formula, space group, system, theory, remark, result
Ca2Co3Cd, R-3m, spins up-up-down, PBEsol, doubtful, density of states N(E) averaged over approximately EF ± 0.2 eV 1.179 states/eV per atom; spin polarisation of the electronic states near the Fermi level -17.92 %; maximum local spin moment 1.173 μ_B
Ir2Ag3Cu2, C2/m, -, LDA, -, density of states N(E) averaged over approximately EF ± 0.2 eV 0.960 states/eV per atom
Rh5Pt3, I-4m2, -, r2SCAN, -, density of states N(E) averaged over approximately EF ± 0.2 eV 1.577 states/eV per atom
Ba2AgCd4Al3, P-4m2, -, HSE06, -, density of states N(E) averaged over approximately EF ± 0.2 eV 0.402 states/eV per atom
Mn2CoSn, F-43m, P = 20 GPa, r2SCAN, -, density of states N(E) averaged over approximately EF ± 0.2 eV 0.817 states/eV per atom; average Fermi velocity 3.035 10⁵ m/s; spin polarisation of the electronic states near the Fermi level -57.63 %; maximum local spin moment 3.551 μ_B
WPtCu, I4mm, -, vdW-DF-cx, -, density of states N(E) averaged over approximately EF ± 0.2 eV 0.480 states/eV per atom; average Fermi velocity 4.569 10⁵ m/s
CeRu2Sb2, I4/mmm, -, r2SCAN, -, density of states N(E) averaged over approximately EF ± 0.2 eV 1.274 states/eV per atom; spin polarisation of the electronic states near the Fermi level 66.25 %; maximum local spin moment 1.019 μ_B
Sc2ZrCo3, P4/mmm, -, HSEsol, doubtful, density of states N(E) averaged over approximately EF ± 0.2 eV 0.318 states/eV per atom; spin polarisation of the electronic states near the Fermi level 35.28 %
Ge3Si2C, P3m1, "[11-20], [0001] shear strain component = +1.5%", HSE06, -, density of states N(E) averaged over approximately EF ± 0.2 eV 0.061 states/eV per atom
Cu3In2Sb, P4/mmm, -, HSE06, -, density of states N(E) averaged over approximately EF ± 0.2 eV 0.284 states/eV per atom
Ni3RhPt2, P3m1, -, r2SCAN, -, density of states N(E) averaged over approximately EF ± 0.2 eV 1.023 states/eV per atom; spin polarisation of the electronic states near the Fermi level -40.79 %; maximum local spin moment 0.942 μ_B
CaInBr6, Fm-3m, -, SCAN+rVV10, -, density of states N(E) averaged over approximately EF ± 0.2 eV 1.027 states/eV per atom
CuHfN2, I41/amd, -, r2SCAN, -, density of states N(E) averaged over approximately EF ± 0.2 eV 0.309 states/eV per atom
Ag2Al, C2/c, -, r2SCAN, -, density of states N(E) averaged over approximately EF ± 0.2 eV 0.286 states/eV per atom
Y3Ru2Zn4, C2/m, "(001) plane strained biaxially by +3%, remaining dimensions unchanged", optB88-vdW, -, density of states N(E) averaged over approximately EF ± 0.2 eV 0.627 states/eV per atom
Y6Sc2CN, P4/mmm, -, OFR2, -, density of states N(E) averaged over approximately EF ± 0.2 eV 1.456 states/eV per atom
Fe2Co3Pd4, C2/m, -, HSE06, -, density of states N(E) averaged over approximately EF ± 0.2 eV 0.329 states/eV per atom; spin polarisation of the electronic states near the Fermi level -40.42 %; maximum local spin moment 3.516 μ_B
InBi, P4/nmm, (100) in-plane biaxial strain of -3.6%, MS0, -, density of states N(E) averaged over approximately EF ± 0.2 eV 0.274 states/eV per atom; ⟨σ∥⟩ (tension positive) -2.060 GPa
RuNi2Cu5, C2/m, -, MGGAC, "doubtful: the cells may be in different spin or electronic states, so their differences needn't come from the stated change", density of states N(E) averaged over approximately EF ± 0.2 eV 0.568 states/eV per atom
B2 ScAs, -, -, mBEEF, -, density of states N(E) averaged over approximately EF ± 0.2 eV 0.563 states/eV per atom
Cu4LiAl, C2/m, uniaxially strained by -1% along [001], PBEsol, -, density of states N(E) averaged over approximately EF ± 0.2 eV 0.296 states/eV per atom; energy difference ΔE with respect to the unstrained lattice 0.477 meV atom⁻¹; tension-positive uniaxial stress -1.201 GPa
CrPt4Zn, P4/mmm, -, PBEsol+SOC, not the ground state, density of states N(E) averaged over approximately EF ± 0.2 eV 0.711 states/eV per atom; maximum local spin moment 0.345 μ_B; maximum absolute site-resolved orbital moment m_orb 0.011 μ_B
MgHgSe2, C2/m, -, PBEsol, -, density of states N(E) averaged over approximately EF ± 0.2 eV 0.299 states/eV per atom
TiAl3-type Pd3In, -, uniaxially strained by -1.5% along [100], PBEsol, -, density of states N(E) averaged over approximately EF ± 0.2 eV 0.470 states/eV per atom; average Fermi velocity 5.661 10⁵ m/s; energy difference ΔE with respect to the unstrained lattice 1.199 meV atom⁻¹; tension-positive uniaxial stress -1.497 GPa